Computed values

PbSn₅Se₆ (C2/m, No. 12), strained +2.4% in shear between [001] and [010]; r²SCAN; lowest Γ-point phonon frequency excluding acoustic modes (imaginary reported as negative): -55.49 cm^-1